With r²SCAN on HSE06 geometries, we obtain for the Cu<sub>Ga</sub> defect in monoclinic Ga<sub>2</sub>O<sub>3</sub> (charge 0, spin 1, on the Ga site with 6 O at a mean 2.00 Å, about Cs symmetry, nucleus: O with 2 Ga at 1.84 to 1.94 Å and 1 Cu at 1.97 Å, 1.97 Å from the atom with the most spin, mean of 2 alike) (remark: in a test radical the isotropic part was over 25% off the all-electron value) a ¹⁷O A<sub>iso</sub> of -33.0 MHz and an anisotropic part b of the ¹⁷O hyperfine interaction (A∥ = a<sub>iso</sub> + 2b) of -15.1 MHz.
Calculations on W(CO)6 adsorbed on bare Rh(111) (coverage 1.01 per nm², reacted: split into WC4O4 (on Rh) and 2 × CO (on Rh), 2 W-C bonds opened) with r²SCAN+rVV10 (remark: this method missed its lab check; other products may be lower) yield a reactive adsorption energy relative to the gas-phase molecule (negative = exothermic) of -4.57 eV.
With r2SCAN, we obtain for an O atom (bonded to 2 In and 1 Ga; to 3 In and 1 Ga without the defect; 2.74 Å from the defect) at an O vacancy holding two H (charge +2; as one H on metal and a hydroxyl; the missing O was bonded to 2 In and 2 Ga; nearest metals Ga at 2.0 Å, In at 2.2 Å, Ga at 2.2 Å, In at 2.7 Å and Ga at 3.4 Å) in amorphous indium gallium oxide with an atomic In:Ga ratio of 3:1 (remark: not checked against measurements; a learned potential made the glass; without the cell's charged background, about 0.2 eV higher per unit of positive charge; with the core hole its sign may differ) an O 1s XPS binding energy shift (initial-state approximation) referenced to the mean of all O sites in the defect-free film of -0.15 eV and an initial-state O 1s core-level binding energy shift relative to the same atom in the defect-free structure of 0.18 eV.
Calculations on B<sub>2</sub>H<sub>6</sub> on the bare iridium (111) surface (coverage 0.98 per nm², reacted: split into B2H3 (on Ir) and 3 × H (on Ir), 4 B-H bonds opened) with r²SCAN+rVV10 yield an adsorbate Bader charge (all original atoms) of 0.08 e and a work function change upon adsorption of -0.38 eV.